Simulation summary

ordered Mg₀.₂₅Zn₀.₇₅Te [#115]
functional: GGA-PBEsol
lattice constant a: 4.345 angstrom
unit-cell parameter c: 12.40 angstrom
D_calc: 5.186 g/cm³
mean NN distance: 2.653 angstrom

Ag₄Ba₂InSi₃ [#115]
functional: r²SCAN
lattice constant a: 4.573 angstrom
unit-cell parameter c: 11.02 angstrom
D_calc: 6.522 g/cm³
mean NN distance: 2.822 angstrom

BCrO₄ [#82]
functional: r²SCAN
lattice constant a: 4.507 angstrom
unit-cell parameter c: 7.294 angstrom
D_calc: 2.842 g/cm³
mean NN distance: 1.507 angstrom

Cd₂GaLiSSe₃ [#8], Cm configuration, 67% heteroatomic pairs
functional: HSE
lattice constant a: 8.430 angstrom
cell length b: 8.425 angstrom
unit-cell parameter c: 7.072 angstrom
D_calc: 4.669 g/cm³
mean NN distance: 2.431 angstrom

S₈TiVZr₂ [#164], at 4 GPa
functional: r2SCAN+D3(BJ)
lattice constant a: 3.466 angstrom
unit-cell parameter c: 21.74 angstrom
D_calc: 3.948 g/cm³
mean NN distance: 2.460 angstrom
shortest S–X distance (X in the first shell): 2.394 angstrom
longest S bond length in the first coordination shell: 2.513 angstrom

YbPtAs [P-62m], at 6 GPa
functional: r²SCAN
remark: doubtful: two programs disagree under PBEsol
lattice constant a: 6.634 angstrom
unit-cell parameter c: 4.200 angstrom

CuHf₂PdTi₂ [#65], -1.2% (001) biaxial strain
functional: r²SCAN
lattice constant a: 4.289 angstrom
cell length b: 11.02 angstrom
unit-cell parameter c: 4.361 angstrom
D_calc: 10.03 g/cm³
mean NN distance: 2.778 angstrom
shortest Cu–X distance (X in the first shell): 2.763 angstrom

Al₂OTi₆ [#164], at 3 GPa
functional: r²SCAN
lattice constant a: 5.743 angstrom
unit-cell parameter c: 4.643 angstrom
D_calc: 4.471 g/cm³
mean NN distance: 2.247 angstrom
shortest Ti–X distance (X in the first shell): 2.087 angstrom
longest Ti bond length in the first coordination shell: 2.087 angstrom

Pb2Sn2MgS5 [R3m], at 8 GPa
functional: r²SCAN
lattice constant a: 3.908 angstrom
unit-cell parameter c: 49.05 angstrom
D_calc: 6.423 g/cm³
mean NN distance: 2.747 angstrom
shortest S–X distance (X in the first shell): 2.598 angstrom
longest S bond length in the first coordination shell: 2.901 angstrom

ordered Hg₀.₅Zn₀.₅S₀.₅Se₀.₅ [#156]
functional: r²SCAN
lattice constant a: 4.088 angstrom
unit-cell parameter c: 13.49 angstrom
D_calc: 6.413 g/cm³
mean NN distance: 2.457 angstrom

SbSnTi₄ [#187]
functional: r²SCAN
lattice constant a: 4.746 angstrom
unit-cell parameter c: 5.583 angstrom
D_calc: 6.585 g/cm³
mean NN distance: 2.754 angstrom

CaNO₂Ta [#99]
functional: HSE
lattice constant a: 3.841 angstrom
unit-cell parameter c: 4.533 angstrom
D_calc: 6.632 g/cm³
mean NN distance: 2.016 angstrom